Simulation summary

Formula, System, Theory, Remark, ¹¹⁵In quadrupolar coupling constant C_Q [MHz]
reduced-density amorphous InGaZnO4 (ρ = 5.24 g cm⁻³), "In atom (bonded to 6 O at 2.13 to 2.37 Å), defect-free, quenched sample 8", HSE06 on r2SCAN geometries, "such values missed their lab check, which had only other elements; a learned potential made the glass", 146